DFT results

Formula, Case, Method, Remark, "O 1s binding energy (referenced to the vacuum level of the adsorbate-free surface, calibrated to one measured line) [eV]", ΔBE(O 1s) vs. the substrate peak [eV], Initial-state term of ΔEB(O 1s) relative to the substrate line [eV], "O 1s XPS shift due to final-state effects, measured from the substrate's own peak [eV]"
(101) surface of α-cristobalite SiO₂ with a single-silanol density of 4.9 nm⁻², "O atom (in C12H29HfO4; bonded to H, C and Hf; donating an H bond to O) of reacted Hf(OiPr)4 (turned into C12H29HfO4 (with H from the slab, on O)), 0.61 nm⁻² coverage", r2SCAN ΔSCF on r2SCAN+rVV10 geometries, "its lab check passed, but had no case like this; other products may be lower", 538.43, 0.46, 0.52, -0.06